First-principles data

Q: What does transition-state theory on HSE06-D3(BJ)//r2SCAN+rVV10 give for the etch step (*Si)2SiBr2 → the surface without it + SiBr2(g) (SiBr2 leaving; once the site has reacted with 1 HBr) on Si(111) covered by 1 ML Br (one per top Si atom) (1.15 nm² cell) (remark: r2SCAN+rVV10 missed its lab check on barriers; includes the strain of a crowded layer; other bonds change too)?
A: The log10[k(25 °C)/s⁻¹] for crossing the barrier is -4.4, the log10[k(250 °C)/s⁻¹] for crossing the barrier is 3.4 and the log10[k(600 °C)/s⁻¹] for crossing the barrier is 7.6.

Q: What does transition-state theory on r2SCAN+rVV10 give for the reaction O-H* + SiMe3(NEt2) → O-SiMe2(NEt2)* + CH4 (first ligand exchange) on amorphous SiO2 with 4.1 OH per nm² (1.45 nm² cell) (remark: this method missed its lab check on barriers; one patch of a glass that a learned potential made)?
A: The log₁₀ of the first-order rate constant for reaction from the adsorbed state, in s⁻¹, at 100 °C is -6.6, the log₁₀ of the first-order rate constant for reaction from the adsorbed state, in s⁻¹, at 200 °C is -2.5, the log₁₀ of the first-order rate constant for reaction from the adsorbed state, in s⁻¹, at 300 °C is 0.1 and the log₁₀ of the first-order rate constant for reaction from the adsorbed state, in s⁻¹, at 400 °C is 2.0.

Q: What does transition-state theory on rev-vdW-DF2//r2SCAN+rVV10 give for the reaction AsH2C(CH3)3(g) → AsHC(CH3)3* + H* (dissociative adsorption) at the two atoms of one dimer (bare Ge and bare Ge) on clean Si(001)-2x1 (2.36 nm² cell) (remark: r2SCAN+rVV10 missed its lab check on barriers)?
A: The log₁₀ of the first-order rate constant for reaction from the adsorbed state, in s⁻¹, at 400 °C is 7.4, the log₁₀ of the first-order rate constant for reaction from the adsorbed state, in s⁻¹, at 600 °C is 8.7, the log₁₀ of the first-order rate constant for reaction from the adsorbed state, in s⁻¹, at 800 °C is 9.4 and the log₁₀ of the first-order rate constant for reaction from the adsorbed state, in s⁻¹, at 1000 °C is 10.0.